Computed values

Crystal	Method	C···I distance for the cleaved bond in the product [Å]	Mayer bond order between the formerly bonded C and I atoms in the product	Newly formed Rh–C bond distance in the product [Å]	Mayer bond order (MBO) of the newly formed Rh–C bond in the product	Newly formed Rh–I bond distance in the product [Å]	Mayer bond order (MBO) of the newly formed Rh–I bond in the product
gas-phase oxidative addition Rh(MeCp) + CH3CH2I → Rh(C2H5)(MeCp)I	ωB97X-D3(BJ)	3.30	0.00	2.03	0.91	2.62	0.84